Calculated properties

| crystal | symmetry | method | Sn 5p orbital occupancy per atom | VBM-referenced center of mass of the occupied Sn 5p partial DOS [eV] | O 2p orbital occupancy per atom | VBM-referenced center of mass of the occupied O 2p partial DOS [eV] |
|---|---|---|---|---|---|---|
| Tl2SnO3 | #62 | DFT-r2SCAN | 0.9 | -4.35 | 5.0 | -2.95 |